Simulation summary

Crystal, Space group, System, Theory, Remark, Result
"Si:Bi (Fd-3m, [Bi] = 9.2×10²⁰ cm⁻³, 1.85% of Si sites)", -, "non-SOC calculation, ordered array of neutral impurities, host at its undoped r2SCAN lattice constants", HSE06 on r2SCAN geometries, not checked against measurements, band velocity at EF normalised to the undoped value after correction for band folding by the dopant array 1; spectral weight retained by the unfolded band at EF 94 %; site-projected band weight on Bi (Fermi surface) 5.5 %; wavefunction weight of the undoped band on the replaced atom at kF 1.9 %
the reactant complex of the gas-phase oxidative addition Rh(acac)(CO) + SiH2Cl2 → RhH(SiHCl2)(acac)(CO), -, singlet; acac: acetylacetonate, r2SCAN-D4//ωB97X-D3(BJ), not checked against measurements, "H(298 K) − ΣH(free reactants, 298 K) -85.1 kJ/mol"
"one niobium atom on an unsupported, defect-free monolayer of GaSe", -, -, r2SCAN+rVV10, "this method missed its lab check; the top is a crossing of two electronic states; the highest hop lies on one face, not in the crossing", "energy at the penetration transition state, referenced to the free atom -1.26 eV; relative energy of the pass-through transition state (zero: Nb atom in its bulk) 5.50 eV"
gaseous Pt(CH3CH(CH3)O)(MeCp)(CH3)2, -, -, ωB97X-D3(BJ), -, net dipole moment 3.91 D
"MoS2 (4 layers, stacked AbA BcB CaC AbA)", -, "stacking order: bottom → top, anions: uppercase", HSE06 on r2SCAN+rVV10 geometries, not checked against measurements, "⟨φ⟩_2 − ⟨φ⟩_1 (layer averages of the electrostatic potential at the atoms, numbered from the lowest layer) -43.3 mV; ⟨φ⟩_3 − ⟨φ⟩_2 (layer averages of the electrostatic potential at the atoms, numbered from the lowest layer) -51.4 mV; ⟨φ⟩_4 − ⟨φ⟩_3 (layer averages of the electrostatic potential at the atoms, numbered from the lowest layer) -57.1 mV"
gaseous NClBr, -, name: bromochloronitrogen, ωB97M-V//ωB97X-D3(BJ), -, "N 2p weight in the hole orbital created by vertical ionization 54 %; Br 4p weight in the hole orbital created by vertical ionization 23 %; Cl 3p weight in the hole orbital created by vertical ionization 21 %; r_rms (ionized orbital, vertical ionization) 1.6 Å"
amorphous oxide with a metal composition of In:Ga:Zn = 1:3:2, -, "O atom (bonded to 3 Ga; 2.90 Å from the defect) at interstitial H (charge +1; as a hydroxyl; nearest metals Ga at 2.3 Å, Zn at 2.4 Å, Ga at 3.3 Å, Zn at 3.3 Å and Zn at 3.4 Å)", r2SCAN, "not checked against measurements; a learned potential made the glass; without the cell's charged background, about 0.2 eV higher per unit of positive charge; with the core hole its sign may differ", initial-state chemical shift of the O 1s binding energy from its mean in the defect-free film 0.34 eV; initial-state chemical shift of the O 1s XPS binding energy from the same atom's defect-free value 0.11 eV
perovskite SrTiO3 with 2 La for Sr and 2 Sc for Ti in 8 formula units, -, "one quasi-random cell, stress-free, space group Cc", DD-PBE0 on r2SCAN+rVV10 geometries, not checked against measurements, calculated band gap Eg 3.87 eV
excess Mo atom in non-crystalline Ru50Ta50, -, "inserted into the largest voids, then relaxed, average over sites", RPBE on r2SCAN geometries, not checked against measurements; a learned potential made the glass, dissolution energy relative to bulk Mo 0.51 eV; E_sol at the TS of the minimum-barrier hop (vs. bulk Mo) 2.01 eV
PSG with a 1:8 P:Si atomic ratio (modeled as Si32P4O74), -, "reaction Si-O + HF → Si-F + H-O of one molecule with one Si-O bond, in the product structure for one 1.63 Å bond of the attacked SiO4 unit, selected for low transition-state energy, the leaving O bridging 2 Si at an angle of 127°", r2SCAN+rVV10, the glass is a bond-switching model, Si–O distance (attacked atom to leaving atom) 2.76 Å; distance between the attacked Si and the F of the molecule 1.59 Å; distance d(F–H) between the molecule's F and the H being transferred 2.00 Å; O···H distance (leaving atom to transferred atom) 0.97 Å
CH3C(C)CH3* on γ-TiAl(110) with Al termination, -, -, optB88-vdW//rev-vdW-DF2, the same calculation in rev-vdW-DF2 missed its lab check, formation energy w.r.t. CH4(g) + H2(g) 3.06 eV
gas-phase dissociation SiMe3(acac) → SiMe2(acac) + CH3, -, acac: acetylacetonato, r2SCAN-D4//ωB97X-D3(BJ), not checked against measurements, BDE(0 K) 1.52 eV
Si(110) covered with hydrogen except at the reacting site, -, "band of the twist of SiH2 bonded to Cl and Ge (one mode per cell) at the reacting site before the step SiH2Cl* → SiH* + HCl(g) (at two bonded surface atoms (Ge-SiH2Cl and Ge-H)), lateral cell size 1.3 nm²", PBEsol, "not checked against measurements; rough, from few k-points", per-cell infrared absorption intensity summed over x and y in the surface plane 11 km/mol
the gas-phase ion-pair formation e⁻ + HfCl3(NH2) → HfCl2(NH2)⁺ + Cl⁻ + e⁻, -, -, r2SCAN-D4//ωB97X-D3(BJ), not checked against measurements, thermochemical threshold Eth(0 K) 8.81 eV
a-HfO2 with a surface OH coverage of 6.7 per nm², -, "inhibitor layer of 1,2,4-triazole (bound by triazole + OH* → C2H2N3* + H2O), lateral cell area: 1.19 nm²", r2SCAN+rVV10, this method missed its lab check on layers' densities and losses; one patch of a glass that a learned potential made, "saturation coverage, until sites run out or further molecules gain over 0.8 eV less than the first 4.2 molecules per nm²"
wurtzite AlN co-doped with Mg (16.7% of cation sites) and Sn (16.7% of cation sites), -, "0 GPa, Al32Mg8Sn8N48 quasirandom supercell, single configuration", r2SCAN, the same calculation in r2SCAN+rVV10 missed its lab check, piezoelectric coupling coefficient kt^2 7.4 %
a-InGaZnO4, -, "O atom (bonded to 2 In, 1 Ga and 1 Zn; 2.61 Å from the defect) at an O vacancy holding two H (charge 0; as two H on metals; the missing O was bonded to 3 In and 1 Zn; nearest metals Zn at 1.9 Å, In at 2.2 Å, In at 2.2 Å, In at 2.3 Å and Zn at 3.0 Å)", r2SCAN, such values missed their lab check; a learned potential made the glass, ¹⁷O NMR quadrupolar coupling parameter C_Q 1.63 MHz; η (EFG) 0.11
ZB AlN containing 4.17% zinc and 4.17% hafnium (cation basis), -, "0 GPa, Al44Zn2Hf2N48 quasirandom supercell, single configuration", r2SCAN, not checked against measurements, "energy difference from the wurtzite phase, E − E_wurtzite 60.0 meV per formula unit"
an isolated pair of neutral Kr and Sb atoms, -, "lowest electronic state found, relative to the separate atoms", scalar-relativistic LDA, not checked against measurements, interaction energy at a separation of 1.3 Å 70.09 eV; interaction energy at a separation of 1.4 Å 48.45 eV; interaction energy at a separation of 1.5 Å 33.45 eV; interaction energy at a separation of 1.6 Å 23.05 eV; interaction energy at a separation of 1.8 Å 10.93 eV; interaction energy at a separation of 2 Å 5.221 eV
reaction 1/2 [NiCl2]2(g) + H2(g) → Ni(s) + 2 HCl(g), -, -, rev-vdW-DF2, "this method missed its lab check, putting depositions too far uphill", "reaction energy (electronic) -0.89 eV; free energy change of the reaction at 200 °C, 1 bar of each gas -1.06 eV; free energy change of the reaction at 300 °C, 1 bar of each gas -1.10 eV; free energy change of the reaction at 400 °C, 1 bar of each gas -1.14 eV"
amorphous oxide with a metal composition of In:Ga:Zn = 10:1:1, -, "O atom (of a hydroxyl; neighbours Zn at 2.13 Å (which has 5 O), In at 2.20 Å (6 O), In at 2.28 Å (5 O); H at 1.003 Å; 1.0 Å from the defect) at interstitial H (charge +1; as a hydroxyl; nearest metals Zn at 2.4 Å, In at 2.6 Å, Ga at 2.6 Å, In at 2.7 Å and In at 2.8 Å)", r2SCAN ΔSCF, "a learned potential made the glass; without the cell's charged background, about 0.2 eV higher per unit of positive charge", O 1s core-level binding energy shift relative to the O average in the defect-free film 1.59 eV
two-atom system of uncharged He and Hg in free space, -, "lowest electronic state found, relative to the separated-atom limit", scalar-relativistic MP2, not checked against measurements, interaction energy at a separation of 2.4 Å 0.266 eV; interaction energy at a separation of 2.6 Å 0.134 eV; interaction energy at a separation of 2.8 Å 0.062 eV; interaction energy at a separation of 3 Å 0.025 eV
the gas-phase dissociative ionization e⁻ + n-C6H14 → CH3CH2CHCH2CH2CH3⁺ + H + 2 e⁻, -, parent molecule: hexane, PBE0-D3(BJ)//ωB97X-D3(BJ), -, thermochemical threshold Eth(0 K) 10.94 eV
copper, Fm-3m, "pair of substitutional tungsten (replacing copper) and interstitial hydrogen atoms, separated by 3.23 Å, 3 host atoms adjacent to both, 6 Cu around H, 108-site supercell", r2SCAN, -, shortest hydrogen-copper distance 1.79 Å